{"compound": "NaGeSb", "space_group": "P63mc, #186", "system": "(10-10) face", "method": "r2SCAN", "surface energy [J/m²]": 0.57}